Simulation summary

Task: estimate the r²SCAN+SOC result for a neutral scandium-on-rhodium antisite in Ga<sub>2</sub>RhSc<sub>3</sub> (P4/mmm) (24 atoms/cell).
Answer: density of states within about 0.4 eV of the Fermi level 0.612 states/eV per atom

Q: What does HSE06 give for Ni<sub>8</sub>WMo (P2/m) (remark: doubtful: the cell isn't fully relaxed)?
A: The calculated band gap is 0.0 eV.

Task: estimate the WC result for VMnB<sub>6</sub> (Cm) (remark: doubtful: it includes the strain energy of another functional's geometry).
Answer: formation energy -0.4 eV/atom

Q: What does HISS+SOC give for the (010) surface of BaTiO3 (C2/c) (10.8 Å film)?
A: The electron affinity is 1.4 eV.
Measurements on BaTiO3 (P4mm) find an electron affinity of 3.82 eV.

Q: What does PBEsol give for Sn<sub>3</sub>Co<sub>2</sub>Y<sub>3</sub> (P-1)?
A: The density of states within about 0.4 eV of the Fermi level is 0.680 states/eV per atom.

Task: estimate the r²SCAN result for La substituting for Ca in CaPd4P2 (P42/mnm) (1 in 4).
Answer: substitution energy -0.7 eV

Task: estimate the HSE06 result for substitutional gold on the zinc site (next to 2 Sc, 2 Y and 10 Zn) in Zn<sub>6</sub>ScY (P4/mmm) (1 in every 24 substituted).
Answer: density of states within about 0.4 eV of the Fermi level 0.240 states/eV per atom

Task: estimate the r²SCAN result for the (010) Au<sub>4</sub>HfSc surface (C2/m) (film thickness 7.0 Å).
Answer: calculated band gap 0.0 eV

Task: estimate the r²SCAN+D3(BJ)-ATM result for CdSrBaAs<sub>2</sub> (Cmc2<sub>1</sub>).
Answer: electron effective mass 0.16 m_e

Q: What does r²SCAN give for the (101) Sn<sub>4</sub>AuNi surface (P4/mmm) (film thickness 3.7 Å)?
A: The surface energy is 0.5 J/m2.

Q: What does HSE06 give for ZnCuSrGe<sub>2</sub> (P4/nmm) (remark: doubtful: it includes the strain energy of another functional's geometry)?
A: The formation energy is -0.3 eV/atom.

Task: estimate the PBEsol result for substitutional aluminum on the gallium site (site 2 of 3) in Ga<sub>5</sub>In<sub>2</sub>Sb<sub>7</sub> (I-4m2) (1 in every 10 substituted).
Answer: calculated gap between filled and empty levels 0.000 eV

Task: estimate the MS1 result for Ni5Pd3Cu4Sn4 (Pmmm) (remark: doubtful: it includes the strain energy of another functional's geometry).
Answer: energy of mixing from Pd2CuSn and Ni2CuSn in the Pmmm structure 21.99 meV/atom

Q: What does r²SCAN give for a neutral Ge interstitial in Mo2Ge3 (C2/m) (30-atom cell)?
A: The density of states within about 0.4 eV of the Fermi level is 0.513 states/eV per atom.

Q: What does HSE06 give for substitutional germanium on the silicon site (site 1 of 5) in SnSi<sub>9</sub> (Cm) (1 in every 27 substituted) (remark: doubtful: the k-points may have missed a band edge, or a crossing of bands)?
A: The calculated widest gap near the Fermi level is 0.758 eV and the calculated gap between filled and empty levels is 0.758 eV.

Task: estimate the LDA result for a two-dimensional crystal of Nb<sub>2</sub>Te (P4/nmm) (2 monolayers).
Answer: work function 4.1 eV

Q: What does r²SCAN give for the (11-20) Cu<sub>4</sub>NiCo surface (P3m1) (film thickness 3.7 Å) (remark: doubtful: it includes the strain energy of another functional's geometry)?
A: The surface energy is 2.0 J/m2.

Q: What does GW (G0W0@r²SCAN) give for Rb2RhCo2S4 (Fmmm)?
A: The calculated widest gap near the Fermi level is 0.792 eV and the calculated gap between filled and empty levels is 0.792 eV.

Q: What does PBEsol give for Os<sub>4</sub>SiGe<sub>3</sub> (R3)?
A: The bulk modulus is 213 GPa.

Q: What does PBEsol give for Fe<sub>4</sub>Co<sub>8</sub>Si<sub>3</sub>Ge (Pm-3m)?
A: The energy of mixing from Co2FeSi and Co2FeGe in the Fm-3m structure is 1.619 meV/atom.

Q: What does HSE06 give for a neutral zinc-on-aluminum antisite in AlZn<sub>2</sub>CaSi (I-4m2) (vs. pure elements, 25 atoms/cell) (remark: doubtful: it includes the strain energy of another functional's geometry)?
A: The formation energy is 0.1 eV.

Task: estimate the PBEsol result for the (100) RuCoYGe<sub>2</sub> surface (I-4m2) (film thickness 8.1 Å).
Answer: mean distance to the nearest neighbour 2.459 Å, distance between the film's outermost nuclei 6.427 Å and shortest distance between two atoms 2.310 Å

Q: What does HSE06 give for the (110) GaInIr<sub>2</sub> surface (P4/mmm) (film thickness 12.6 Å)?
A: The calculated band gap is 0.0 eV.

Q: What does HSE06 give for Al<sub>2</sub>Mg<sub>2</sub>CaN<sub>4</sub> (Cm)?
A: The calculated band gap is 3.4 eV.